adsorbate-free Al(111), reaction Cu(acac)2 → Cu(acac)* + acac* (dissociative adsorption), 1.10 nm² surface cell; r2SCAN+rVV10 (remark: crowded by its periodic images; the saddle covers only a later part of the step); TS bond length of the shorter of the two Cu–O bonds that are cleaved 2.05 Å; TS bond length of the longer of the two Cu–O bonds that are cleaved 2.82 Å; lower bound on the TS imaginary frequency 100 cm⁻¹